Calculated properties

[DFT (PBE)] Al2B2N3P (space group Pmm2) (remark: doubtful: it includes the strain energy of another functional's geometry): formation energy = -0.11 eV per atom
[r2SCAN+rVV10] HfZrTaNbS8 (space group P2/m) (remark: doubtful: it includes the strain energy of another functional's geometry): formation energy = -1.52 eV per atom
[WC] NbZr2TiSi8 (space group Amm2) (remark: doubtful: it includes the strain energy of another functional's geometry): formation energy = -0.63 eV per atom
[DFT (PBE)] Al2ZrO5 (space group Cmcm) (remark: doubtful: it includes the strain energy of another functional's geometry): formation energy = -3.10 eV per atom
[DFT (PBE)] LaCuMo2O6 (space group P4/mmm): formation energy = -1.84 eV per atom
[MACE-MPA-0 (machine-learned potential)] GeSi5C5Sn (space group Cm): formation energy = 0.21 eV per atom
[PET-OMat-S (machine-learned potential)] Zn3SSeTe (space group Imm2): formation energy = -0.63 eV per atom
[DFT (PBEsol)] BaSrZr2O6 (space group Fm-3m): formation energy = -3.35 eV per atom
[PET-MAD-S 1.6 (machine-learned potential)] HfC (space group P63/mmc), initial structure: NiAs type: formation energy = -0.57 eV per atom [lab value: HfC (cubic face-centered, Fm-3m): formation enthalpy -55 kcal/mol]
[DFT (PBEsol)] In2GaAlO6 (space group Cm): formation energy = -1.96 eV per atom
[DFT (PBE)] PdNiGe2 (space group P21/m) (remark: doubtful: it includes the strain energy of another functional's geometry): formation energy = -0.36 eV per atom
[MACE-MPA-0+D3(BJ) (machine-learned potential)] InGaAl2Se6 (space group R3): formation energy = -0.62 eV per atom
[MACE-MPA-0 (machine-learned potential)] Si3C2Ge (space group C2221): formation energy = 0.17 eV per atom
[MS2] MnNiAlSn (space group F-43m) (remark: doubtful: it includes the strain energy of another functional's geometry): formation energy = 0.07 eV per atom
[SevenNet-0 (machine-learned potential)] K3TaNb2O9 (space group Cmmm): formation energy = -2.55 eV per atom
[DFT (PBE)] La6CoNi6Al16 (space group Fm-3m): formation energy = -0.47 eV per atom
[revTPSS] WSe3 (space group P-421m) (remark: doubtful: it includes the strain energy of another functional's geometry): formation energy = 0.10 eV per atom
[PET-MAD-S 1.6 (machine-learned potential)] TiPdAgGa (space group F-43m): formation energy = -0.28 eV per atom
[PET-OMat-S (machine-learned potential)] Pt8PI (space group P-4) (remark: doubtful: it relaxed to a cell whose proportions differ from the given one's by over 8%): formation energy = 0.09 eV per atom
[SevenNet-l3i5 (machine-learned potential)] SnSiO4 (space group Pmma): formation energy = -1.95 eV per atom
[DFT (PBE)] ZnGeN2 (space group P-6m2): formation energy = 0.38 eV per atom
[PET-OMat-S (machine-learned potential)] Ga4Al3N7 (space group R3m): formation energy = -0.91 eV per atom
[DFT (PBE)] In5AlP6 (space group P3m1): formation energy = -0.28 eV per atom
[PBE+D3(BJ)+SOC] NaCuZnTe2 (space group P-4m2) (remark: doubtful: it includes the strain energy of another functional's geometry): formation energy = -0.23 eV per atom
[DFT-LDA] MgY4ScIr2 (space group R-3m) (remark: doubtful: it includes the strain energy of another functional's geometry): formation energy = -0.32 eV per atom
[SCAN] AlB2-type TaB2 (space group P6/mmm) (remark: doubtful: it includes the strain energy of another functional's geometry): formation energy = -0.60 eV per atom [lab value: formation enthalpy -209.2 kJ/mol (hexagonal, 298 K)]
[DFT (PBEsol)] La3CI5 (space group P-1): formation energy = -1.50 eV per atom
[MACE-MPA-0 (machine-learned potential)] RuIr (space group P-3m1): formation energy = -0.01 eV per atom
[DFT (PBE)] CrAgSi (space group Pnma): formation energy = 0.19 eV per atom
[r2SCAN+rVV10] Rb2PtC2 (space group P-3m1): formation energy = -0.17 eV per atom
[SevenNet-0+D3(BJ) (machine-learned potential)] CSi3O8 (space group Cmmm): formation energy = -1.85 eV per atom
[PET-MAD-S 1.6 (machine-learned potential)] ScInN2 (space group P-3m1): formation energy = -1.08 eV per atom